DFT results

According to rVV10, a 2D sheet of Ta2CrS6 (C2/m) (number of layers: 1) has a DOS within ~0.2 eV of EF of 0.323 states/eV per atom, a spin polarisation near the Fermi level of -51.80 % and a largest atomic spin magnetic moment of 2.373 Bohr magnetons.